With HSE06 hybrid DFT, we obtain for a substitutional As impurity at the Se site in orthorhombic PtGeSe (Pca2_1) an E(-/0) - E_VBM of 0.00 eV and an E_CBM - E(-/0) of 0.85 eV. With HSE06 hybrid DFT, we obtain for interstitial H in BaLaAuSeS2 (Cmcm) an E(-/+) - E_VBM of 1.61 eV and an E_CBM - E(-/+) of 0.82 eV. Calculations on a substitutional O impurity at the N site in hexagonal Zn3YN3 (P6_3/mmc) (crystallographic site 4f, x/a = 1/3, y/b = 2/3, z/c = 0.08) with HSE06 hybrid DFT yield an E(0/+) - E_VBM of 1.84 eV and an E_CBM - E(0/+) of 0.00 eV. With r²SCAN with HSE06 band edges, we obtain for a substitutional Zr impurity at the La site in rhombohedral YLa3O6 (R-3) an E(0/+) - E_VBM of 4.94 eV and an E_CBM - E(0/+) of 0.45 eV. Calculations on In on Zn's site in ZnAl2S4 (Fd-3m) with r²SCAN with HSE06 band edges yield an E(-/+) - E_VBM of 3.05 eV and an E_CBM - E(-/+) of 0.38 eV. Calculations on interstitial O in post-perovskite magnesium metagermanate with HSE06 hybrid DFT yield an E(0/+) - E_VBM of 1.19 eV, an E_CBM - E(0/+) of 3.54 eV, an E(2-/0) - E_VBM of 4.24 eV and an E_CBM - E(2-/0) of 0.49 eV. Calculations on a substitutional O impurity at the P site in monoclinic Bi2Ca6AsP (P2_1/c) with r²SCAN+rVV10 with HSE06 band edges yield an E(0/+) - E_VBM of 1.36 eV and an E_CBM - E(0/+) of 0.01 eV. Calculations on a substitutional F impurity at the O site in monoclinic YScO4 (Cm) (2a (0.59, 0, 0.76)) with HSE06 hybrid DFT (remark: further charges may be stable) yield an E(-/+) - E_VBM of 2.03 eV and an E_CBM - E(-/+) of 3.42 eV. Calculations on a vacancy on the Hf sublattice next to Li in an interstitial position in monoclinic hafnium dioxide (P2_1/c) with PBE0 (remark: the host may rearrange around v_Hf–Li_i(+1)) yield an E(-/+) - E_VBM of 1.88 eV. With r2SCAN meta-GGA, we obtain for a substitutional Ca impurity at the Zr site next to a substitutional Y impurity at the Zr site in monoclinic zirconium oxide (remark: the host may rearrange around Ca_Zr–Y_Zr(0); the host may rearrange around Ca_Zr–Y_Zr(-1)) an E(-/0) - E_VBM of 0.22 eV. Calculations on a vacancy on the Ag sublattice in monoclinic SnCdAg2SeS3 (Cm) with r²SCAN+rVV10 with HSE06 band edges yield an E(-/0) - E_VBM of 0.06 eV and an E_CBM - E(-/0) of 1.06 eV. With HSE06 hybrid DFT, we obtain for a substitutional Mg impurity at the Al site next to a vacancy on the Al sublattice in θ-aluminium oxide (C2/m) (remark: the host may rearrange around Mg_Al–v_Al(+1); Mg_Al–v_Al can rearrange into a lower defect) an E(-/+) - E_VBM of 1.03 eV and an E_CBM - E(-/+) of 5.54 eV. Calculations on a substitutional Ge impurity at the In site next to F in an interstitial position in bixbyite indium sesquioxide (Ia-3) with PBE0 (remark: Ge_In–F_i can rearrange into a lower defect) yield an E(0/+) - E_VBM of 1.07 eV. With r²SCAN with HSE06 band edges, we obtain for a substitutional As impurity at the Ge site in orthorhombic In2GeS4 (Pnma) an E(0/+) - E_VBM of 1.16 eV and an E_CBM - E(0/+) of 0.14 eV. Calculations on a substitutional F impurity at the O site in monoclinic sodium zinc phosphate (P2_1/c) (4e site (0.42, 0.17, 0.07)) with HSE06 hybrid DFT yield an E(-/+) - E_VBM of 4.14 eV and an E_CBM - E(-/+) of 1.73 eV. Calculations on a substitutional Zr impurity at the La site in monoclinic La3ONS2 (C2/m) (atomic position 4i: 0.39, 0, 0.05) with HSE06 hybrid DFT yield an E(0/+) - E_VBM of 2.88 eV and an E_CBM - E(0/+) of 0.04 eV.